Calculated properties

We ran PBEsol on the band of the Si-O stretch of OH bonded to Si (mixed with the bend of OH bonded to Si; one mode per cell) at the reacting site after the step O-HfCl3* + H2O → O-HfCl2(OH)* + HCl (earlier: HfCl4 binds at O-H and loses Cl as HCl) on alpha-cristobalite SiO2 (101) surface carrying 4.9 × 10¹⁴ single silanols/cm² (1.6 nm² cell) (remark: such values missed their lab check in r2SCAN+rVV10; the product may have lower forms) and found that its harmonic wavenumber is 937 cm-1.

When a vacancy of O next to interstitial H in alpha-Al2O3 (space group R-3c) (charge +1, C2 symmetry, local vibrational mode: the 3rd highest of 3) is calculated with RPBE at r2SCAN's lattice (remark: the H fills the vacancy), the harmonic wavenumber is 950 cm-1.

When gaseous PO2Cl (name: chlorodioxophosphorus) is calculated with ωB97X-D3(BJ), the harmonic wavenumber (mode 1 of 6 in ascending order) is 309 cm-1, the harmonic wavenumber (mode 2 of 6 in ascending order) is 405 cm-1, the harmonic wavenumber (mode 3 of 6 in ascending order) is 407 cm-1, the harmonic wavenumber (mode 4 of 6 in ascending order) is 610 cm-1, the harmonic wavenumber (mode 5 of 6 in ascending order) is 1198 cm-1 and the harmonic wavenumber (mode 6 of 6 in ascending order) is 1505 cm-1.

When the band of the Ge-H stretch of GeH bonded to three Ge (3 modes per cell) at the reacting site before the step Ge-H* + MoO2Cl2 → Ge-MoO2Cl* + HCl on Ge(100)-(2×1), with one H on each dimer atom (1.3 nm² cell) is calculated with r2SCAN+rVV10, the harmonic wavenumber (intensity-weighted mean) is 2059 cm-1, the anharmonic wavenumber (Morse estimate) is 1977 cm-1 and the harmonic wavenumber with D in place of H is 1466 cm-1.

When Si on Hf's site next to a vacancy of Hf in monoclinic HfO2 (space group P21/c) (charge -4, C1 symmetry, local vibrational mode: the highest of 3) is calculated with r2SCAN (remark: its lab check passed, but had no case like this), the harmonic wavenumber is 1106 cm-1, the harmonic wavenumber (³⁰Si in place of ²⁸Si at the defect's Si) is 1092 cm-1 and the harmonic wavenumber (¹⁸O in place of ¹⁶O at an O 1.58 Å from the defect's Si) is 1085 cm-1.

We ran PBEsol at r2SCAN's lattice on Mg substituting for Si in beta-silicon nitride (space group P63/m, No. 176) (charge 0, Cs symmetry, local vibrational mode: the 2nd highest of 6, mostly of atoms other than the defect's Mg) (remark: may lie within the host's longitudinal optical band) and found that its harmonic wavenumber is 1142 cm-1.

We ran r2SCAN+rVV10 on the band of the antisymmetric Al-N stretch of N bonded to three Al and Si (mixed with the skeletal bend at Al bonded to four N; one mode per cell) at the reacting site after the step SiMe3(NMe2) → SiMe3* + NMe2* on bare AlN(10-10) (0.9 nm² cell) (remark: the product may have lower forms) and found that its harmonic wavenumber is 650 cm-1.

We ran rev-vdW-DF2 on the band of the Si-H stretch of SiH bonded to three Si (2 modes per cell) at the reacting site before the step Si-H* + MoO2Cl2 → Si-MoO2Cl* + HCl on Si(100)-(2×1):H with one H bonded to each Si of every dimer (1.2 nm² cell) and found that its harmonic wavenumber (intensity-weighted mean) is 2081 cm-1.

We ran HSE06 at r2SCAN's lattice on the N-N pair (N(i)–N(i)) in wurtzite gallium(III) nitride (space group P63mc, No. 186) (charge +2, Cs symmetry, local vibrational mode: the highest of 8 found about its light atoms, shared by the defect's N and N) (remark: the defect has a further local mode, which wasn't calculated) and found that its harmonic wavenumber is 1496 cm-1.

When the band of the bend of GeH bonded to two Ge and Si (mixed with the bend of GeH bonded to Ge and two Si; 2 modes per cell) on H-passivated Si0.5Ge0.5(100)-2×1 surface with one H atom per dimer atom (1.2 nm² cell) is calculated with PBEsol (remark: one random arrangement of the alloy), the harmonic wavenumber (intensity-weighted mean) is 535 cm-1.

We ran PBEsol at r2SCAN's lattice on the H-O pair (H(i)–O(i)) in m-zirconium oxide (charge -1, C1 symmetry, local vibrational mode: the highest of 3, mainly a stretch of O-H) and found that its harmonic wavenumber is 3450 cm-1.

When the Be-H pair (Be(C)–H(i)) in diamond (carbon) (charge -1, Cs symmetry, local vibrational mode: the highest of 3) is calculated with PBEsol at r2SCAN's lattice, the harmonic wavenumber is 2694 cm-1.